{"compound": "cubic zinc monoselenide", "method": "PBE", "calculated smallest direct gap [eV]": 1.371, "lab value": "band gap 2.7 eV (zincblende, 298 K)"}
{"compound": "CsRbCl8", "space_group": "Pc", "system": "-0.75% biaxial strain in the (100) plane", "method": "HSE06@PBE", "calculated smallest direct gap [eV]": 3.850}
{"compound": "KLaSn2O6", "space_group": "P4/mmm", "method": "rVV10+U", "calculated smallest direct gap [eV]": 1.580}
{"compound": "NbVO₅", "space_group": "Cm, #8", "system": "shear strain of +6.75% between the [010] and [100] directions", "method": "r2SCAN", "calculated smallest direct gap [eV]": 2.193}
{"compound": "In₄Ga₂P₃As₃", "space_group": "Cm, #8", "system": "-0.5% (001) biaxial strain", "method": "HSE06@PBE", "calculated smallest direct gap [eV]": 0.999}
{"compound": "Mg₂Cd₂SeTe₃", "space_group": "Fmm2, #42", "system": "+0.8% (001) biaxial strain", "method": "HSE06@PBE", "calculated smallest direct gap [eV]": 2.165}
{"compound": "marcasite-type osmium diphosphide", "space_group": "Pnnm, #58", "system": "uniaxial strain ∥ [010]: -0.8%", "method": "GW (G0W0@PBE)", "calculated smallest direct gap [eV]": 1.022}
{"compound": "BaTiTe₂H₂", "space_group": "Pmm2, #25", "system": "+2.25% (100) biaxial strain", "method": "HSE03", "calculated smallest direct gap [eV]": 0.350}